[r2SCAN] CsGaTe₂ [C2/c, No. 15]: atomic volume = 42.0 Å³/atom
[MACE-MPA-0 (machine-learned potential)] Ba₅Bi₂OS [P4/mmm, No. 123]: atomic volume = 38.5 Å³/atom
[r2SCAN+SOC] Cd₂STe [I-42d, No. 122]: atomic volume = 29.9 Å³/atom
[r2SCAN-L] Ba₄Hf₃SnO₁₂ [P4/mmm, No. 123]: atomic volume = 14.4 Å³/atom
[r2SCAN] KNaMgZnP₂ [Pmm2, No. 25]: atomic volume = 22.1 Å³/atom
[SevenNet-0 (machine-learned potential)] Tl₂CdZnF₆ [P4/mmm, No. 123], +2.4% biaxial strain in the (001) plane: atomic volume = 17.1 Å³/atom
[GFN1-xTB (tight binding)] SnSi₇ [Pm, No. 6]: atomic volume = 23.0 Å³/atom
[HSE06] LuTi₂InC [P4/mmm, No. 123]: atomic volume = 17.0 Å³/atom
[vdW-DF3-opt1] AuNiP [P4/nmm]: atomic volume = 14.3 Å³/atom
[PBEsol] TaNbRu₃ [Cmcm, No. 63]: atomic volume = 15.3 Å³/atom
[LDA] Ti₃Fe₂Zn [P4/mmm, No. 123], at 5 GPa: atomic volume = 12.5 Å³/atom
[r2SCAN] LaYCu2 [Fm-3m]: atomic volume = 22.6 Å³/atom
[PBEsol] Ba2Li2CoO2Se2 [I4/mmm]: atomic volume = 18.1 Å³/atom
[r2SCAN+D3(BJ)+SOC] K2Li2TiS4 [C222]: atomic volume = 23.3 Å³/atom
[HSE06] MgPb₂Sn₂S₅ [R3m, No. 160]: atomic volume = 24.0 Å³/atom
[MACE-MPA-0 (machine-learned potential)] NbIrTiAl [F-43m, No. 216] (remark: not the ground state): atomic volume = 15.7 Å³/atom